Q: What does HSE06 give for Nb<sub>2</sub>PuO<sub>8</sub> (C2/m)?
A: The computed band gap E<sub>g</sub> is 3.21 eV.